Calculated properties

monoclinic Th(C₂O₄)₂·2H₂O (100) (space group C2/c), outermost layer H, subsurface H, half a layer of O and O / r²SCAN+rVV10 / γ_surf: 0.27 J/m2
baddeleyite-type HfO₂, defect pair of a F dopant on an O site and a vacancy on the Hf sublattice / HSE06 (remark: the host may rearrange around F_O–v_Hf(+2); a lower state of F_O–v_Hf(+2) may be missing) / defect magnetic moment μ in the q = +2 state: 3 Bohr magnetons
tetragonal Mo₅B₂P (space group I4/mcm), neutral vacancy on the Mo sublattice, 4c position, (x, y, z) = (0, 0, 0), molybdenum-rich environment / r²SCAN / defect formation energy (no ionic relaxation): 1.46 eV / total moment difference (final − initial): 0.0 Bohr magnetons
trigonal RhSn₄ (101̄0) (space group P3₁21), outermost layer half a layer of Sn, subsurface Sn / r²SCAN / γ_surf: 0.79 J/m2
orthorhombic HfMnSi (101) (space group Pnma), outermost layer HfSi, subsurface Hf / r²SCAN / vertical relaxation of surface silicon (negative towards the centre of the slab): 0.03 angstrom / vertical relaxation of surface hafnium (negative towards the centre of the slab): -0.14 angstrom
orthorhombic SrCd₂ (101) (space group Imma), outermost layer 2 Cd, subsurface Sr / r²SCAN / γ_surf: 0.83 J/m2
tetragonal Sr₂GaNbO₆ (100) (space group I4/m), outermost layer half a layer of O, subsurface half a layer of O and Sr₂GaNbO₂, from the bulk band edges / HSE06 / ionization potential: 7.62 eV
monoclinic In₂Si₂O₇ (space group C2/m), In self-interstitial / r²SCAN with HSE06 band edges (remark: further charges may be stable) / zero-phonon line energy E_ZPL for capture of a hole by the defect with charge +1: 2.91 eV / Franck–Condon shift for hole capture at charge +1: 1.14 eV / average vibrational quantum for hole capture by a center of charge +1: 56 meV / lower limit on the Huang–Rhys factor for hole capture by a center of charge +1: 20.5 / classical NMP hole-capture barrier (initial charge state +1): 0.68 eV / PL peak position for radiative hole capture by the +1 charge state: 1.77 eV
triclinic Rb₄Th₂(P₂Se₆)₃ (space group P1̄), Br dopant on a Se site, Wyckoff position 2i (0.27, 0.03, 0.98) / r²SCAN+rVV10 with HSE06 band edges / luminescence band width at 300 K for capture of a hole by the defect with charge 0: 0.47 eV
alpha-GaN, defect pair of an Al dopant on a Ga site and a C dopant on a Ga site / r²SCAN / Eb (isolated defects minus complex) for (Al_{Ga}-C_{Ga}) (q = +2) from Al_{Ga} (q = 0) + C_{Ga} (q = +2): -0.04 eV / Eb (isolated defects minus complex) for (Al_{Ga}-C_{Ga}) (q = +1) from Al_{Ga} (q = 0) + C_{Ga} (q = +1): -0.08 eV
Zn2(BO3)(OH) (space group P21), (10-2) surface, ending in ZnO over Zn / r²SCAN / energy of filled surface states above the top of the valence band: 0.40 eV / isotropic part of the surface stress tensor (positive for tension): -0.2 N/m
La₀.₆₅Y₀.₃₅NbO₄ (space group C2/c), random solid solution / r²SCAN / ΔE_mix: 9.2 meV per atom / interaction parameter Ω: 0.243 eV per shared site / crystal density: 5.75 g cm⁻³ / excess volume over the linear Vegard interpolation between end members: 0.1 %
zinc-blende BN, Mn interstitial migration, neutral charge state, unpaired electrons: 1 / RPA+ on HSE06's orbitals (remark: If the spin changes on the way, to 3 unpaired electrons, the barrier in r2SCAN could be as low as 1.60 eV; If the spin changes on the way, to 3 unpaired electrons, the barrier in HSE06 could be as low as 1.38 eV; this method missed its lab check) / migration energy barrier for 3D percolation: 2.16 eV
orthorhombic ScGe (space group Cmcm), dilute B dopant on a Ge site / r²SCAN / enthalpy of solution at saturation: 1.44 eV / ΔV on adding the solute: -11.5 Å³ per solute atom
Ag2CdSiTe4 (space group I-42m) / r²SCAN+rVV10 / formation energy per atom: -0.18 eV/atom
C16H12CoN6S2 (space group C2/c), (201) surface, ending in H over S (out of C2HNS), H (out of C2HNS), C (out of CH), C2H, H (out of CHN), half a plane of H2N2, CN (out of CHN), C, H (out of CH), C, H, C2NS (out of C2HNS), Co, C2HN (out of C2HNS) and C / r²SCAN+rVV10 / γ_surf: 0.23 J/m2
Gd3ScO6 (space group R-3), (21-34) surface, ending in GdO over GdO and O, from the bulk band edges / r²SCAN / EA: 0.64 eV
orthorhombic SrThBr₆ (space group Pmma), Y dopant on a Th site / r²SCAN+rVV10 with HSE06 band edges (remark: further charges may be stable) / ZPL of the conduction-band-to-defect transition (initial charge state 0): 2.91 eV / Franck-Condon shift dFC for capture of an electron by a center of charge 0: 1.05 eV / mean phonon energy ħω for electron capture at q = 0: 17 meV / Huang–Rhys factor (lower bound) for electron capture in the 0 charge state: 60.1 / classical CC-diagram barrier to nonradiative electron trapping by a defect of charge 0: 0.83 eV / vertical emission energy for radiative electron capture by the 0 state: 1.87 eV
3C-SiC, Zn dopant on a Si site / r²SCAN with HSE06 band edges (remark: further charges may be stable) / number of unpaired electrons in the 0 charge state: 2 / number of unpaired electrons in the -1 charge state: 1 / number of unpaired electrons in the -2 charge state: 0.00
Cu2CdSiSeS3 (space group Cm), F on S's site, site 4b at 0.36 0.28 0.23, in the growth that favours it most / r²SCAN with HSE06 band edges (remark: further charges may be stable) / formation energy (EF = Eg/2): 1.42 eV
tetragonal LaMg₂AuGa (001) (space group I4mm), outermost layer half a layer of Au, subsurface La and, on the other side, outermost layer half a layer of Au, subsurface 2 Mg / r²SCAN / averaged surface energy E_surf: 1.10 J/m2 / isotropic part of the mean tensile surface stress: 0.4 N/m
tetragonal AgAlSiSe₄ (space group I4̄), vacancy on the Si sublattice / r²SCAN+rVV10 with HSE06 band edges (remark: further charges may be stable) / (2+/+) charge transition level above the VBM: 0.74 eV / (2+/+) charge transition level below the CBM: 2.20 eV / (+/0) charge transition level above the VBM: 0.76 eV / (+/0) charge transition level below the CBM: 2.18 eV / (0/-) charge transition level above the VBM: 1.22 eV / (0/-) charge transition level below the CBM: 1.72 eV
Ta2O3(TeO3)2 (space group P21/c), Ti on Ta's site, site 4e at 0.37 0.0 0.6 / r²SCAN with HSE06 band edges (remark: further charges may be stable) / number of unpaired electrons in the +2 charge state: 1 / number of unpaired electrons in the 0 charge state: 1 / number of unpaired electrons in the -1 charge state: 0.00 / number of unpaired electrons in the -2 charge state: 1
monoclinic Sr₂Bi₂O₂S₃ (space group C2/m), vacancy on the Sr sublattice / HSE06 / (4+/2-) charge transition level above the VBM: 0.82 eV / (4+/2-) charge transition level below the CBM: 1.25 eV